Computed values

At the rev-vdW-DF2 level, substitutional Ag on the Ta site 3.3 Å below the N-terminated ε-TaN(10-11) surface shows a height of Ag above the clean surface's top atoms of -3.21 Å, a displacement of Ag from the lattice site of 0.12 Å, a distance from Ag to the nearest N of 2.17 Å, a distance from Ag to the nearest Ta of 2.87 Å, a Bader charge of Ag of 0.17 e and a largest displacement of a host atom of 0.17 Å.